the reaction CH3NCH2* + O* → CH3NCH* + OH* on Cu(111)
functional: rev-vdW-DF2
r(C···H) of the scissile bond in the transition structure: 1.38 Å
H-O bond length in the transition state (forming bond): 1.25 Å
absolute value of the transition-state imaginary frequency, frozen slab: 1328 cm^-1
net atomic Bader charges summed over the adsorbate in the transition state: -1.00 e
ΔZPE‡ (forward): -0.17 eV

InGaZnO4 (indium gallium zinc oxide) [P2/m], pair made of an indium-site vacancy and an oxygen-site vacancy, Ga and Zn ordered in rows, charge 0, spin 1/2, on the In site with 6 O at a mean 2.19 Å and the O site with 3 In and 1 Zn at a mean 2.12 Å, about Cs symmetry
functional: HSE06
total spin-up minus spin-down population of the Ga atoms: 0.00 electrons
total spin-up minus spin-down population of the In atoms: -0.01 electrons
total spin-up minus spin-down population of the O atoms: 1.00 electrons
total spin-up minus spin-down population of the Zn atoms: 0.01 electrons